## amorphous phase of In-Ga-Zn-O with 2:1:2 cation stoichiometry, In atom (bonded to 5 O at 2.07 to 2.23 Å) (the higher in coupling of 2 such), quenched sample no. 5, free of defects
HSE06 on r²SCAN geometries results
remark: such values missed their lab check, which had only other elements; a learned potential made the glass
quadrupole coupling C_Q of ¹¹⁵In: 286 MHz

## amorphous In-Ga-Zn oxide (In:Ga:Zn = 3:1:1), In atom (bonded to 6 O; to 5 O without the defect; 3.62 Å from the defect) at interstitial H (charge -1; as a hydroxyl; nearest metals Zn at 2.5 Å, In at 2.6 Å, In at 2.6 Å, Ga at 2.6 Å and In at 2.9 Å)
DFT (r2SCAN) results
remark: such values missed their lab check, which had only other elements; a learned potential made the glass; metals trap two of the electrons, and in HSE06 such forms are almost never as stable as charge +1; includes a lasting rearrangement of the glass
quadrupole coupling C_Q of ¹¹⁵In: 258 MHz
field-gradient asymmetry η: 0.28

## a-InZnO (In:Zn = 1:1), In atom (with a share of the trapped electrons; neighbours O at 2.22, 2.27, 2.29 and 2.58 Å; H at 2.02 Å; nearest metal Zn at 2.79 Å; 1.53 Å from the defect) at an O vacancy with one H 2.3 Å away (charge -1; as H on metal; the missing O was bonded to 1 In and 3 Zn; the metals nearest to the vacant site are In at 1.5 Å, Zn at 1.7 Å, Zn at 1.9 Å, Zn at 2.4 Å and Zn at 3.4 Å)
HSE06 on r²SCAN geometries results
remark: such values missed their lab check, which had only other elements; a learned potential made the glass; it may ionize in a larger cell; metals trap two of the electrons, and in HSE06 such forms are almost never as stable as charge +1
quadrupole coupling C_Q of ¹¹⁵In: 212 MHz
field-gradient asymmetry η: 0.61

## amorphous In-Ga-Zn oxide (In:Ga:Zn = 3:2:1), In atom (neighbours O at 2.05, 2.07, 2.14, 2.16 and 2.28 Å; nearest metal Ga at 2.85 Å; 2.43 Å from the defect) at an O vacancy (charge +2; the missing O was bonded to 4 In; nearest metals In at 2.4 Å, In at 2.4 Å, In at 2.6 Å, In at 2.7 Å and Ga at 3.3 Å)
LAK on r²SCAN geometries results
remark: such values missed their lab check, which had only other elements; a learned potential made the glass; includes a lasting rearrangement of the glass
quadrupole coupling C_Q of ¹¹⁵In: 258 MHz
field-gradient asymmetry η: 0.73

## amorphous phase of In-Ga-Zn-O with 3:1:2 cation stoichiometry, In atom (bonded to 5 O; 3.41 Å from the defect) at an O vacancy (charge +2; the missing O was bonded to 1 In, 1 Ga and 1 Zn; nearest metals Zn at 1.8 Å, Ga at 2.0 Å, In at 2.6 Å, In at 3.3 Å and In at 3.4 Å)
HSE06 on r²SCAN geometries results
remark: such values missed their lab check, which had only other elements; a learned potential made the glass; the structure isn't a minimum in HSE06
quadrupole coupling C_Q of ¹¹⁵In: -174 MHz

## amorphous In-Ga-Zn oxide (In:Ga:Zn = 1:3:2), In atom (with a share of the trapped electrons; neighbours O at 2.09, 2.10, 2.22 and 2.26 Å; nearest metal Ga at 2.68 Å; 2.65 Å from the defect) at interstitial H (charge -1; as a hydroxyl; nearest metals Ga at 2.4 Å, Zn at 2.4 Å, In at 2.7 Å, Ga at 3.0 Å and Ga at 3.0 Å)
LAK on r²SCAN geometries results
remark: such values missed their lab check, which had only other elements; a learned potential made the glass; metals trap two of the electrons, and in HSE06 such forms are almost never as stable as charge +1
quadrupole coupling C_Q of ¹¹⁵In: 355 MHz
field-gradient asymmetry η: 0.52

## amorphous phase of In-Ga-Zn-O with 1:1:4 cation stoichiometry, In atom (bonded to 5 O at 2.06 to 2.24 Å), quenched sample no. 5, free of defects
DFT (r2SCAN) results
remark: such values missed their lab check, which had only other elements; a learned potential made the glass
quadrupole coupling C_Q of ¹¹⁵In: -194 MHz
field-gradient asymmetry η: 0.84

## amorphous In-Zn oxide (In:Zn = 2:1), In atom (bonded to 5 O at 2.02 to 2.19 Å), defect-free, quenched sample 6
DFT (r2SCAN) results
remark: such values missed their lab check, which had only other elements; a learned potential made the glass; the sign means little, as η is near 1
quadrupole coupling C_Q of ¹¹⁵In: 187 MHz
field-gradient asymmetry η: 0.92

## amorphous phase of In-Ga-Zn-O with 1:1:2 cation stoichiometry, In atom (bonded to 5 O; to 6 O without the defect; 2.33 Å from the defect) at an O vacancy (charge +2; the missing O was bonded to 2 In and 2 Zn; nearest metals Zn at 2.3 Å, In at 2.3 Å, In at 2.3 Å, Zn at 2.8 Å and Zn at 3.2 Å)
LAK on r²SCAN geometries results
remark: such values missed their lab check, which had only other elements; a learned potential made the glass
quadrupole coupling C_Q of ¹¹⁵In: 245 MHz

## a-InGaO (In:Ga = 2:1), In atom (bonded to 6 O at 2.08 to 2.52 Å), quenched sample no. 4, free of defects
DFT (r2SCAN) results
remark: such values missed their lab check, which had only other elements; a learned potential made the glass
quadrupole coupling C_Q of ¹¹⁵In: 306 MHz
field-gradient asymmetry η: 0.38

## a-InGaO (In:Ga = 3:1), In atom (bonded to 6 O; 3.91 Å from the defect) at an O vacancy holding two H (charge 0; as two H on metals; the missing O was bonded to 3 In and 1 Ga; nearest metals In at 2.1 Å, Ga at 2.2 Å, In at 2.3 Å, In at 2.4 Å and In at 3.3 Å)
DFT (r2SCAN) results
remark: such values missed their lab check, which had only other elements; a learned potential made the glass
quadrupole coupling C_Q of ¹¹⁵In: -161 MHz
field-gradient asymmetry η: 0.82

## a-InZnO (In:Zn = 5:1), In atom (bonded to 5 O; to 4 O without the defect; 3.18 Å from the defect) at an O vacancy (charge +2; the missing O was bonded to 3 In; nearest metals In at 2.3 Å, In at 2.5 Å, In at 3.2 Å, In at 3.6 Å and In at 3.7 Å)
LAK on r²SCAN geometries results
remark: such values missed their lab check, which had only other elements; a learned potential made the glass; includes a lasting rearrangement of the glass
quadrupole coupling C_Q of ¹¹⁵In: -249 MHz

## a-InZnO (In:Zn = 1:2), In atom (bonded to 6 O; 2.40 Å from the defect) at an O vacancy holding two H (charge +2; as one H on metal and a hydroxyl; the missing O was bonded to 1 In and 3 Zn; nearest metals Zn at 1.7 Å, In at 1.9 Å, Zn at 2.2 Å, Zn at 2.7 Å and In at 3.3 Å)
LAK on r²SCAN geometries results
remark: such values missed their lab check, which had only other elements; a learned potential made the glass
quadrupole coupling C_Q of ¹¹⁵In: -82 MHz

## amorphous phase of In-Ga-Zn-O with 2:1:3 cation stoichiometry, In atom (with a share of the trapped electrons; neighbours O at 2.09, 2.22, 2.26, 2.45 and 2.47 Å; nearest metal Zn at 2.65 Å; 5.4 Å from the defect) at an O vacancy holding one H (charge -1; as H on metal; the missing O was bonded to 1 Ga and 3 Zn; nearest metals Ga at 1.8 Å, Zn at 1.9 Å, Zn at 2.5 Å, Zn at 2.9 Å and Zn at 3.3 Å)
DFT (r2SCAN) results
remark: such values missed their lab check, which had only other elements; a learned potential made the glass; it may ionize in a larger cell; metals trap two of the electrons, and in HSE06 such forms are almost never as stable as charge +1
quadrupole coupling C_Q of ¹¹⁵In: -377 MHz
field-gradient asymmetry η: 0.89

## amorphous phase of In-Ga-Zn-O with 1:2:1 cation stoichiometry, In atom (bonded to 5 O at 2.00 to 2.39 Å), quenched sample no. 5, free of defects
HSE06 on r²SCAN geometries results
remark: such values missed their lab check, which had only other elements; a learned potential made the glass; the sign means little, as η is near 1
quadrupole coupling C_Q of ¹¹⁵In: 429 MHz

## amorphous InGaZnO4 of low density (5.53 g/cm³), In atom (bonded to 6 O; 3.98 Å from the defect) at interstitial H (charge +1; as a hydroxyl; nearest metals Ga at 2.3 Å, Zn at 2.3 Å, Zn at 2.7 Å, Ga at 2.8 Å and In at 3.0 Å)
HSE06 on r²SCAN geometries results
remark: such values missed their lab check, which had only other elements; a learned potential made the glass
quadrupole coupling C_Q of ¹¹⁵In: 120 MHz